First-principles data

When unstrained Ti (P63/mmc) is measured, the electron–phonon coupling constant is 0.38 (empirical, from tunnelling, Tc and specific heat). hcp titanium (+0.5% biaxial strain in the (10-10) plane) was studied in DFT-r2SCAN, where its electron-phonon coupling constant λ equals 0.569 and its electrons' mean free path at 300 K equals 2.848 nm.
WZr4TiN6 in No. 99 was studied in PET-OMat-S (machine-learned potential), where its lowest optical phonon at the zone centre (negative if imaginary) equals -39.52 cm⁻¹.
CsRbSrSe2O8 in R3m was studied in SevenNet-l3i5 (machine-learned potential), where its volume equals 18.2 Å³/atom.
Within r2SCAN+D3(BJ), TiPtSSe3 in No. 6 (+1.5% biaxial strain in the (100) plane) is found to have a lattice constant a of 5.796 Å, a lattice constant b of 3.637 Å, a lattice constant c of 6.045 Å, a density of 6.672 g/cm³, a mean distance to the nearest neighbour of 2.430 Å and a shortest distance from Ti to its first shell of neighbours of 2.299 Å.